non-crystalline InGaZnO4, O atom (bonded to 2 In, 1 Ga and 1 Zn; 3.17 Å from the defect) at an O vacancy holding one H (charge -1; as H on metal; the missing O was bonded to 1 In, 1 Ga and 1 Zn; nearest metals In at 1.9 Å, Ga at 2.1 Å, Zn at 2.1 Å, Ga at 2.8 Å and Ga at 3.2 Å) by r2SCAN (remark: such values missed their lab check; a learned potential made the glass; it may ionize in a larger cell; metals trap two of the electrons, and in HSE06 such forms are almost never as stable as charge +1) => quadrupole coupling C_Q of ¹⁷O -2.02 MHz, field-gradient asymmetry η 0.85